Fe14CoSi (space group Cmmm), neutral Si-on-Fe antisite (site 3 of 6), 32-atom cell by GGA-PBEsol → density of states within about 0.4 eV of the Fermi energy 0.921 states/eV per atom, spin polarisation in the vicinity of the Fermi level 6.00 %, net μ_spin per cell 59.65 Bohr magnetons, highest spin moment of any atom 2.264 Bohr magnetons
orthorhombic silver indium selenide, (100) facet, 11.0 Å slab by HSE → computed minimum direct band gap 1.619 eV; vs experiment: bulk AgInSe2 (I-42d): band gap = 1.18 eV
Bi3Sb2Te2 (space group No. 12) by PET-MAD-S 1.6 (machine-learned potential) → Hill-averaged shear modulus GH 11.67 GPa, Young's modulus (Voigt–Reuss–Hill average) 30.63 GPa, νH 0.312, longitudinal wave velocity of the polycrystalline aggregate 2.391 km/s, aggregate shear-wave velocity VS 1.249 km/s, θD^el 126.3 K
In5AlN2As4 (space group No. 156), neutral missing In atom (site 4 of 5), relative to the pure elements, supercell of 36 atoms by r²SCAN → E_form 2.2 eV
CoCu4Al2 (space group I4mm), neutral Cu-on-Al antisite (site 1 of 2), 35-atom cell by r²SCAN → density of states within about 0.4 eV of the Fermi energy 0.399 states/eV per atom, spin polarisation in the vicinity of the Fermi level -28.03 %, net μ_spin per cell 9.618 Bohr magnetons, highest spin moment of any atom 1.992 Bohr magnetons
MgZr (space group No. 129), (100) facet, 9.2 Å slab by r²SCAN → E_surf 1.5 J/m2
BaCuSn (space group No. 12) by r²SCAN → density of states within about 0.2 eV of the Fermi energy 0.577 states/eV per atom
zirconium disulfide (space group No. 227), (001) facet, 10.3 Å slab by MS-B86bl → computed VBM–CBM gap 0.9 eV; vs experiment: bulk ZrS2 (phase not stated): band gap = 1.68 eV (single crystal, 298 K, indirect, E perpendicular to c, optical transmission)
AgCu2I2Br2 (space group No. 35) by GGA-PBEsol → volume per atom 29 Å³/atom
V2Fe4Ni5Pt (space group I4mm) by r²SCAN (remark: doubtful: it includes the strain energy of another functional's geometry) → mixing enthalpy with respect to P4/mmm VFe2Pt3 and P4/mmm VFe2Ni3 -8.820 meV atom⁻¹
NaAlSe2 (space group I-42d), (110) surface, 9.4 Å film by GW (G₀W₀@r2SCAN) → computed minimum direct band gap 5.093 eV
Mo2CSi (space group P-6m2), (11-20) surface, 8.9 Å film by HSE → computed VBM–CBM gap 0.0 eV
K2MgCoH6 (space group No. 164), (11-20) facet, 11.5 Å slab by GGA-PBEsol → density of states within about 0.2 eV of the Fermi energy 0.307 states/eV per atom
KPbF2Br (space group No. 63), (110) facet, 10.8 Å slab by optB86b-vdW → EA 1.8 eV
Zr2ZnC (space group No. 63), (001) facet, 9.1 Å slab by AM05 (remark: doubtful: it includes the strain energy of another functional's geometry) → E_surf 1.9 J/m2
Ta3RuSe8 (space group No. 8), neutral Ru antisite on the Se site (site 1 of 4), 24-atom supercell by r2SCAN+rVV10 → density of states within about 0.4 eV of the Fermi energy 0.525 states/eV per atom
Ti6RuFe, (100) film, film thickness ca. 11 Å, Miller indices {110} in the underlying tetragonal lattice, Ni substitution at the outermost Fe positions by HSE → electron work function 4.1 eV
TiTa3Co7Cu (space group P3m1), neutral Co-on-Ta antisite (next to 12 Co, 3 Ta and 1 Ti), 36-atom cell, from the pure elements by r²SCAN (remark: doubtful) → E_form 0.0 eV
LaY4As5 (space group No. 12), (100) facet, 11.9 Å slab by MACE-MPA-0 (machine-learned potential) → E_surf 1.5 J/m2
TiTaCu2Ge4 (space group P4mm), neutral Ge vacancy (next to 4 Ge, 2 Ta and 2 Ti), 32-atom cell by mBEEF → density of states within about 0.4 eV of the Fermi energy 0.344 states/eV per atom
VTaNbC3 (space group No. 156), Hf substitutional on vanadium (site 1 of 2), 16.7% Hf doping by GGA-PBEsol → density of states within about 0.4 eV of the Fermi energy 0.410 states/eV per atom
NaAuPbSe2 (space group No. 2), neutral Se self-interstitial, 30-atom supercell by HSE → computed largest spacing between adjacent energy levels near the Fermi level 1.600 eV, computed energy separation between the highest filled and lowest empty states 1.600 eV
Ca2SnGeSe4 (space group No. 10), Li substitutional on Ge, substitution level 1/4 by HSE → ΔE_sub -1.7 eV
MnFe2Co4Pd2 (space group No. 156), Ni substitutional on Pd (site 2 of 2), 25% Ni doping by GGA-PBEsol → density of states within about 0.4 eV of the Fermi energy 1.300 states/eV per atom, spin polarisation in the vicinity of the Fermi level -31.70 %, net μ_spin per cell 23.18 Bohr magnetons, highest spin moment of any atom 2.642 Bohr magnetons